Relaxed structures from a DFT study of Si at the coincidence interface of Ru(0001) with β-Si3N4(0001)

They can include metastable forms and reference structures, such as a clean host or a free molecule. Learned potentials proposed many of the starting structures, and made any amorphous part.

A slab (N96Ru150Si73), relaxed in r2SCAN with the first 67 atoms held:
319
Lattice="13.5215 0 0 -6.7608 11.71 0 0 0 35.77" pbc="T T F"
N 11.282 1.07 15.294
N 2.063 1.39 15.295
N 6.953 1.432 15.294
N 4.525 4.998 15.295
N 0.169 5.326 15.295
N 8.827 5.316 15.28
N -2.257 8.893 15.28
N 2.044 9.211 15.294
N 6.948 9.215 15.28
Si 5.221 1.648 15.429
Si -1.186 2.462 15.429
Si 9.543 3.704 15.356
Si -1.563 5.524 15.421
Si 5.563 6.399 15.421
Si 2.723 7.604 15.429
Si 5.194 9.401 15.356
Si -1.219 10.318 15.356
Si -4.003 11.5 15.421
N 4.496 0.027 15.486
N -2.228 3.9 15.486
N 4.488 7.787 15.486
N 9.013 0.001 16.692
Si 10.805 0.17 16.692
Si 7.971 1.469 16.692
N 8.974 2.833 16.679
N 2.252 3.904 16.69
Si 8.375 6.158 16.708
N -4.508 7.808 16.66
Si -2.761 8.08 16.708
Si 7.904 9.185 16.708
Si 1.502 10.075 16.692
N -0.181 10.261 16.679
N 4.724 10.329 16.679
Si 1.597 2.174 16.758
N -0.166 2.264 16.848
N 4.882 2.631 16.848
Si 4.079 4.202 16.758
Si 1.082 5.337 16.758
N 2.041 6.818 16.848
N -2.109 6.414 16.856
N 6.606 6.427 16.856
N -4.501 10.583 16.856
Ru -3.128 5.488 18.645
Ru 6.313 7.772 18.645
Ru -3.189 10.163 18.645
Ru 2.24 0.791 18.666
Ru -0.457 0.888 18.69
Ru 6.22 3.066 18.69
Ru 9.002 3.11 18.708
Ru 4.955 5.45 18.666
Ru 7.588 5.405 18.734
Ru -0.438 5.472 18.666
Ru -1.716 7.775 18.734
Ru 0.995 7.76 18.69
Ru -0.434 10.147 18.708
Ru -5.877 10.243 18.734
Ru 4.95 10.166 18.708
Ru 4.944 0.763 18.763
Ru 3.578 3.05 18.85
Ru -1.814 3.144 18.763
Ru 0.849 3.183 18.85
Ru 2.329 5.48 18.85
Ru -4.508 7.808 18.815
Ru 3.627 7.806 18.763
Ru 7.614 0.785 18.866
Ru 10.392 0.82 18.866
Ru 2.272 10.108 18.866
N 10.754 4.437 6.258
Si -0.647 1.508 6.406
N 4.418 8.446 6.365
N 4.516 0.026 6.499
Si 5.971 7.707 6.459
N 2.058 1.419 6.692
N 6.948 1.521 6.685
N 4.931 4.595 6.703
N 0.067 5.3 6.731
N -2.314 8.923 6.705
N 1.818 9.317 6.663
N 11.735 0.125 6.755
Si 9.306 4.049 6.845
N 8.035 5.172 6.798
Si 6.302 5.458 6.753
N 6.733 9.253 6.837
Si 5.365 1.503 6.946
Si -1.541 5.347 6.883
Si 2.812 8.076 6.892
Si 5.164 10.072 6.922
Si -1.444 10.248 6.937
Si 2.834 0.043 6.953
Si 7.937 1.479 8.043
Si 1.551 2.315 8.046
N 2.278 3.943 7.989
Si 4.051 4.048 8.03
Si 1.194 5.364 7.961
N 2.355 6.82 8.022
N 8.973 7.836 8.003
N 8.97 0.062 8.06
N -0.217 2.24 8.064
N 9.049 2.89 8.085
Si -2.752 8.014 8.051
Si 7.932 9.261 8.12
Si 1.46 10.146 8.055
Si 10.702 0.105 8.214
N 4.625 2.367 8.21
Si 8.249 6.28 8.194
N -2.095 6.4 8.172
N 6.489 6.551 8.208
N -0.292 10.392 8.178
N -4.527 10.671 8.152
N 4.47 10.192 8.462
Si -1.188 2.437 9.49
N -2.198 3.922 9.474
N 4.534 4.889 9.548
N 0.277 5.407 9.533
N 11.234 1.058 9.573
N 2.015 1.453 9.574
N 6.98 1.493 9.569
Si 9.569 3.72 9.56
N 8.777 5.337 9.562
Si -1.483 5.556 9.576
Si 5.468 6.363 9.624
Si 2.694 7.642 9.571
N 4.46 7.779 9.628
N -2.268 8.826 9.572
N 1.915 9.234 9.553
N 6.972 9.271 9.601
Si -1.261 10.266 9.632
Si -4.058 11.559 9.639
N -2.296 11.693 9.587
Si 5.215 1.597 9.65
Si 5.189 9.364 9.72
N 9.004 0 11.007
Si 10.763 0.191 11.027
Si 7.974 1.441 10.992
Si 1.521 2.3 11.001
N -0.239 2.462 10.992
N 9.031 2.876 10.989
N 2.248 3.908 11.002
Si 3.999 4.083 11.001
Si 1.217 5.34 10.985
Si 8.278 6.192 11.018
N -2.01 6.378 11.032
N 6.515 6.358 11.039
N 2.237 6.779 11.02
N 9 7.801 10.993
Si -2.756 7.978 11.002
Si 7.967 9.235 11.03
Si 1.513 10.095 11.002
N -0.25 10.283 11.037
N 4.726 2.471 11.065
N 4.737 10.287 11.111
N -4.541 10.681 11.056
N 6.987 1.469 12.444
Si 9.521 3.716 12.45
N 4.515 4.934 12.449
N 8.767 5.321 12.44
N 0.228 5.353 12.441
N -2.25 8.837 12.441
N 1.997 9.224 12.444
N 4.495 0.007 12.507
N 11.282 1.044 12.453
N 1.997 1.427 12.453
Si 5.221 1.623 12.509
Si -1.206 2.482 12.461
N -2.249 3.911 12.472
Si -1.528 5.521 12.481
Si 5.54 6.372 12.499
Si 2.741 7.617 12.483
N 4.504 7.803 12.519
N 6.983 9.243 12.465
Si 5.22 9.418 12.516
Si -1.23 10.285 12.477
Si -4.024 11.536 12.503
N 9.012 0.002 13.911
Si 10.774 0.19 13.885
Si 7.976 1.44 13.879
Si 1.53 2.289 13.892
N -0.226 2.467 13.928
N 4.736 2.488 13.948
N 9.023 2.869 13.884
N 2.249 3.905 13.919
Si 4.005 4.096 13.892
Si 1.206 5.334 13.886
Si 8.294 6.191 13.876
N -2.027 6.377 13.933
N 6.538 6.37 13.939
N 2.237 6.767 13.934
N -4.506 7.802 13.895
Si -2.75 7.986 13.875
Si 7.982 9.23 13.884
Si 1.527 10.092 13.88
N -0.235 10.283 13.895
N 4.728 10.281 13.921
N -4.513 10.667 13.942
Ru 0.914 1.538 20.807
Ru 3.59 1.502 20.829
Ru 6.286 1.565 20.815
Ru 11.734 1.575 20.816
Ru -0.495 3.942 20.829
Ru 4.968 3.925 20.808
Ru 7.649 3.887 20.795
Ru 10.34 3.919 20.768
Ru 0.873 6.242 20.806
Ru 9.008 6.202 20.79
Ru 3.661 6.261 20.828
Ru -3.118 8.603 20.791
Ru -0.434 8.584 20.795
Ru 2.259 8.562 20.817
Ru 4.985 8.6 20.769
Ru 7.627 8.61 20.79
Ru -1.807 10.896 20.767
Ru 6.304 10.945 20.794
Ru 8.99 1.58 20.888
Ru 2.252 3.901 20.854
Ru -1.828 6.235 20.871
Ru 6.312 6.271 20.871
Ru -4.489 10.912 20.87
Ru 0.894 10.898 20.888
Ru 3.634 10.936 20.889
Ru 2.248 0.773 22.944
Ru 0.883 3.118 22.949
Ru 3.617 3.111 22.948
Ru -0.456 5.471 22.944
Ru 2.256 5.482 22.948
Ru 4.964 5.465 22.944
Ru 7.664 5.461 22.939
Ru 10.348 5.46 22.946
Ru -1.802 7.811 22.94
Ru 6.312 7.824 22.947
Ru -3.144 10.14 22.947
Ru 7.656 10.149 22.94
Ru 4.962 0.764 22.965
Ru 7.645 0.776 22.958
Ru 10.369 0.796 22.958
Ru 13.065 0.784 22.954
Ru 6.306 3.118 22.953
Ru 9.012 3.144 22.954
Ru 11.701 3.128 22.964
Ru 0.906 7.809 22.953
Ru 3.616 7.819 22.965
Ru 9.013 7.807 22.959
Ru -0.471 10.138 22.954
Ru 2.265 10.14 22.957
Ru 4.976 10.14 22.955
Ru 0.903 1.561 25.111
Ru 3.601 1.559 25.109
Ru 6.306 1.562 25.114
Ru 9.011 1.56 25.113
Ru 11.722 1.56 25.115
Ru -0.451 3.904 25.109
Ru 2.252 3.901 25.088
Ru 4.954 3.903 25.111
Ru 7.659 3.904 25.107
Ru 10.361 3.905 25.112
Ru -1.807 6.244 25.115
Ru 0.899 6.24 25.111
Ru 3.606 6.24 25.11
Ru 6.31 6.246 25.114
Ru 9.01 6.242 25.103
Ru -3.155 8.584 25.102
Ru -0.453 8.583 25.107
Ru 2.251 8.579 25.114
Ru 4.961 8.587 25.113
Ru 7.661 8.587 25.102
Ru -4.507 10.924 25.116
Ru -1.806 10.922 25.113
Ru 0.901 10.925 25.115
Ru 3.605 10.928 25.115
Ru 6.311 10.928 25.109
Ru -0.449 0.778 27.248
Ru 2.252 0.778 27.237
Ru 4.955 0.776 27.25
Ru 7.661 0.777 27.24
Ru 10.365 0.777 27.24
Ru 0.9 3.12 27.241
Ru 3.604 3.118 27.241
Ru 6.307 3.121 27.248
Ru 9.011 3.121 27.241
Ru -0.453 5.46 27.236
Ru 2.253 5.461 27.24
Ru 4.956 5.461 27.236
Ru 7.662 5.463 27.239
Ru 10.363 5.463 27.242
Ru -1.807 7.804 27.24
Ru 0.898 7.801 27.249
Ru 6.311 7.804 27.242
Ru -3.157 10.142 27.242
Ru -0.452 10.143 27.241
Ru 2.252 10.145 27.241
Ru 4.958 10.146 27.241
Ru 7.661 10.143 27.24
Ru 11.717 3.121 27.251
Ru 3.606 7.803 27.251
Ru 9.013 7.803 27.253
Ru 0.899 1.561 29.289
Ru 3.605 1.556 29.288
Ru 6.309 1.559 29.288
Ru 9.012 1.557 29.288
Ru 11.719 1.556 29.288
Ru -0.453 3.899 29.288
Ru 2.253 3.899 29.28
Ru 4.953 3.897 29.287
Ru 7.662 3.9 29.287
Ru 10.363 3.901 29.287
Ru -1.803 6.241 29.293
Ru 0.903 6.24 29.288
Ru 3.604 6.242 29.288
Ru 6.307 6.241 29.293
Ru 9.012 6.241 29.29
Ru -3.156 8.583 29.29
Ru -0.454 8.584 29.288
Ru 2.25 8.581 29.287
Ru 4.96 8.584 29.288
Ru 7.66 8.583 29.29
Ru -4.509 10.927 29.294
Ru -1.806 10.923 29.287
Ru 0.901 10.926 29.288
Ru 3.603 10.927 29.289
Ru 6.31 10.923 29.287

A slab (N96Ru150Si72), relaxed in r2SCAN with the first 67 atoms held:
318
Lattice="13.5215 0 0 -6.7608 11.71 0 0 0 35.77" pbc="T T F"
N 11.282 1.07 15.294
N 2.063 1.39 15.295
N 6.953 1.432 15.294
N 4.525 4.998 15.295
N 0.169 5.326 15.295
N 8.827 5.316 15.28
N -2.257 8.893 15.28
N 2.044 9.211 15.294
N 6.948 9.215 15.28
Si 5.221 1.648 15.429
Si -1.186 2.462 15.429
Si 9.543 3.704 15.356
Si -1.563 5.524 15.421
Si 5.563 6.399 15.421
Si 2.723 7.604 15.429
Si 5.194 9.401 15.356
Si -1.219 10.318 15.356
Si -4.003 11.5 15.421
N 4.496 0.027 15.486
N -2.228 3.9 15.486
N 4.488 7.787 15.486
N 9.013 0.001 16.692
Si 10.805 0.17 16.692
Si 7.971 1.469 16.692
N 8.974 2.833 16.679
N 2.252 3.904 16.69
Si 8.375 6.158 16.708
N -4.508 7.808 16.66
Si -2.761 8.08 16.708
Si 7.904 9.185 16.708
Si 1.502 10.075 16.692
N -0.181 10.261 16.679
N 4.724 10.329 16.679
Si 1.597 2.174 16.758
N -0.166 2.264 16.848
N 4.882 2.631 16.848
Si 4.079 4.202 16.758
Si 1.082 5.337 16.758
N 2.041 6.818 16.848
N -2.109 6.414 16.856
N 6.606 6.427 16.856
N -4.501 10.583 16.856
Ru -3.128 5.488 18.645
Ru 6.313 7.772 18.645
Ru -3.189 10.163 18.645
Ru 2.24 0.791 18.666
Ru -0.457 0.888 18.69
Ru 6.22 3.066 18.69
Ru 9.002 3.11 18.708
Ru 4.955 5.45 18.666
Ru 7.588 5.405 18.734
Ru -0.438 5.472 18.666
Ru -1.716 7.775 18.734
Ru 0.995 7.76 18.69
Ru -0.434 10.147 18.708
Ru -5.877 10.243 18.734
Ru 4.95 10.166 18.708
Ru 4.944 0.763 18.763
Ru 3.578 3.05 18.85
Ru -1.814 3.144 18.763
Ru 0.849 3.183 18.85
Ru 2.329 5.48 18.85
Ru -4.508 7.808 18.815
Ru 3.627 7.806 18.763
Ru 7.614 0.785 18.866
Ru 10.392 0.82 18.866
Ru 2.272 10.108 18.866
N 10.745 4.492 6.252
N 4.334 8.035 6.287
N 4.324 0.142 6.537
N 11.805 0.655 6.712
N 6.878 1.473 6.716
N 4.996 4.473 6.717
N 0.069 5.257 6.732
N -2.368 9.018 6.732
N 1.734 9.218 6.655
N 6.916 9.391 6.735
N 1.494 1.215 6.786
Si 9.31 4.061 6.829
N 8.037 5.193 6.759
Si 2.777 7.994 6.833
Si -1.537 5.369 6.882
Si 5.293 9.229 6.872
Si 5.298 1.57 6.959
Si 6.347 5.282 7.042
Si -1.517 10.354 6.974
Si -4.121 11.684 6.961
Si -0.275 1.261 7.068
N 9.044 0.054 7.968
Si 10.836 0.121 8.023
Si 7.963 1.444 8.019
N 2.313 3.958 7.97
Si 1.174 5.397 7.976
N -4.519 7.845 8.043
Si 1.488 10.139 7.995
N 9.016 2.909 8.067
Si 4.066 4.072 8.078
N 2.294 6.791 8.053
Si -2.754 8.046 8.062
Si 7.888 9.246 8.061
Si 1.63 2.404 8.226
Si 8.275 6.312 8.199
N -2.06 6.433 8.169
N 4.623 10.176 8.204
N -0.293 10.451 8.158
N -4.508 10.659 8.225
N -0.103 2.433 8.27
N 4.536 2.36 8.256
N 6.536 6.412 8.283
N 11.286 1.027 9.534
N -2.22 3.934 9.495
N 0.267 5.384 9.545
Si 2.689 7.649 9.548
N 1.936 9.258 9.529
N 2.079 1.443 9.626
N 6.993 1.494 9.555
Si -1.228 2.476 9.588
Si 9.547 3.731 9.552
N 4.525 4.913 9.57
N 8.811 5.348 9.562
Si -1.489 5.57 9.58
Si 5.475 6.399 9.636
N 4.458 7.809 9.598
N -2.244 8.837 9.584
N 6.973 9.249 9.593
Si 5.199 9.408 9.62
Si -1.223 10.265 9.633
N -2.261 11.689 9.615
Si 5.229 1.588 9.669
Si -4.003 11.523 9.681
N 9.011 0.015 10.986
Si 10.771 0.197 10.983
Si 7.981 1.445 10.986
N -0.234 2.466 11.044
N 9.031 2.88 10.985
N 2.248 3.906 11.001
Si 4.005 4.089 11.017
Si 1.217 5.352 10.989
Si 8.286 6.194 11.015
N -2.004 6.385 11.038
N 2.235 6.789 11.014
N 9.009 7.802 11.001
Si -2.751 7.986 11.006
Si 7.959 9.223 11.014
Si 1.536 10.105 10.984
N -0.227 10.283 11.041
N 4.729 10.291 11.042
Si 1.527 2.3 11.05
N 4.74 2.478 11.074
N 6.52 6.366 11.052
N -4.531 10.671 11.078
N 11.282 1.038 12.44
N 6.992 1.469 12.441
Si 9.52 3.718 12.449
N 8.768 5.321 12.441
N 0.23 5.356 12.445
N -2.243 8.841 12.446
N 2.01 9.234 12.435
N 4.502 0.007 12.513
N 2.006 1.422 12.476
Si 5.23 1.624 12.516
Si -1.213 2.476 12.493
N -2.248 3.91 12.481
N 4.515 4.94 12.457
Si -1.527 5.523 12.484
Si 5.543 6.382 12.502
Si 2.743 7.624 12.475
N 4.503 7.806 12.506
N 6.978 9.25 12.455
Si 5.214 9.425 12.473
Si -1.217 10.284 12.476
Si -4.014 11.526 12.52
N 9.013 0.002 13.909
Si 10.776 0.186 13.876
Si 7.98 1.439 13.878
Si 1.531 2.293 13.906
N -0.223 2.466 13.943
N 9.024 2.869 13.883
N 2.249 3.907 13.919
Si 4.007 4.098 13.896
Si 1.208 5.34 13.887
Si 8.294 6.192 13.875
N -2.027 6.378 13.935
N 6.539 6.372 13.943
N 2.238 6.772 13.931
N 9.014 7.804 13.894
Si -2.752 7.989 13.875
Si 7.974 9.23 13.877
Si 1.532 10.092 13.875
N -0.23 10.283 13.898
N 4.731 10.278 13.9
N 4.737 2.49 13.95
N -4.513 10.662 13.95
Ru 0.914 1.538 20.808
Ru 3.59 1.502 20.829
Ru 6.286 1.565 20.815
Ru 11.733 1.576 20.816
Ru -0.495 3.942 20.829
Ru 4.968 3.925 20.808
Ru 7.649 3.887 20.795
Ru 10.34 3.92 20.769
Ru 0.873 6.242 20.806
Ru 9.008 6.202 20.791
Ru 3.66 6.261 20.828
Ru -3.118 8.603 20.791
Ru -0.434 8.584 20.795
Ru 2.259 8.562 20.817
Ru 4.985 8.6 20.769
Ru 7.627 8.61 20.791
Ru -1.807 10.896 20.767
Ru 6.304 10.945 20.794
Ru 8.99 1.58 20.888
Ru 2.252 3.902 20.854
Ru -1.828 6.235 20.871
Ru 6.312 6.271 20.871
Ru -4.489 10.912 20.87
Ru 0.894 10.898 20.888
Ru 3.634 10.936 20.889
Ru 2.248 0.774 22.945
Ru 0.883 3.118 22.949
Ru 3.617 3.111 22.948
Ru -0.456 5.471 22.944
Ru 2.256 5.483 22.948
Ru 4.964 5.465 22.944
Ru 7.664 5.461 22.939
Ru 10.348 5.46 22.947
Ru -1.802 7.811 22.941
Ru 6.311 7.824 22.947
Ru -3.144 10.14 22.947
Ru 7.656 10.149 22.94
Ru 4.962 0.764 22.965
Ru 7.645 0.776 22.958
Ru 10.369 0.796 22.958
Ru 13.065 0.784 22.954
Ru 6.306 3.118 22.953
Ru 9.012 3.144 22.954
Ru 11.701 3.128 22.964
Ru 0.906 7.809 22.953
Ru 3.616 7.819 22.965
Ru 9.013 7.807 22.959
Ru -0.471 10.138 22.954
Ru 2.265 10.14 22.957
Ru 4.976 10.14 22.955
Ru 0.903 1.561 25.111
Ru 3.601 1.559 25.109
Ru 6.306 1.563 25.115
Ru 9.011 1.56 25.114
Ru 11.721 1.56 25.116
Ru -0.451 3.904 25.109
Ru 2.252 3.901 25.088
Ru 4.954 3.903 25.111
Ru 7.658 3.904 25.107
Ru 10.361 3.905 25.112
Ru -1.807 6.244 25.115
Ru 0.899 6.24 25.111
Ru 3.606 6.24 25.11
Ru 6.31 6.246 25.114
Ru 9.01 6.243 25.103
Ru -3.155 8.584 25.102
Ru -0.453 8.583 25.107
Ru 2.25 8.58 25.114
Ru 4.961 8.587 25.113
Ru 7.661 8.587 25.102
Ru -4.507 10.924 25.116
Ru -1.806 10.922 25.113
Ru 0.901 10.925 25.115
Ru 3.605 10.928 25.116
Ru 6.311 10.928 25.109
Ru -0.449 0.778 27.248
Ru 2.252 0.778 27.237
Ru 4.955 0.776 27.25
Ru 7.661 0.777 27.24
Ru 10.364 0.777 27.241
Ru 0.9 3.12 27.241
Ru 3.604 3.118 27.241
Ru 6.307 3.121 27.248
Ru 9.011 3.121 27.241
Ru -0.453 5.46 27.237
Ru 2.252 5.461 27.24
Ru 4.956 5.461 27.236
Ru 7.662 5.463 27.239
Ru 10.362 5.463 27.242
Ru -1.807 7.804 27.24
Ru 0.898 7.801 27.249
Ru 6.311 7.804 27.242
Ru -3.157 10.142 27.242
Ru -0.452 10.143 27.241
Ru 2.252 10.145 27.242
Ru 4.958 10.146 27.241
Ru 7.661 10.143 27.24
Ru 11.716 3.121 27.251
Ru 3.606 7.803 27.251
Ru 9.013 7.803 27.253
Ru 0.899 1.562 29.289
Ru 3.604 1.556 29.288
Ru 6.309 1.56 29.288
Ru 9.012 1.557 29.288
Ru 11.718 1.556 29.288
Ru -0.453 3.899 29.288
Ru 2.253 3.899 29.281
Ru 4.953 3.897 29.288
Ru 7.662 3.9 29.287
Ru 10.363 3.902 29.288
Ru -1.804 6.241 29.293
Ru 0.903 6.24 29.288
Ru 3.604 6.242 29.288
Ru 6.307 6.241 29.293
Ru 9.012 6.241 29.29
Ru -3.156 8.583 29.29
Ru -0.454 8.584 29.288
Ru 2.25 8.581 29.288
Ru 4.96 8.585 29.288
Ru 7.66 8.583 29.29
Ru -4.509 10.927 29.294
Ru -1.806 10.923 29.288
Ru 0.901 10.926 29.288
Ru 3.603 10.927 29.289
Ru 6.31 10.923 29.287
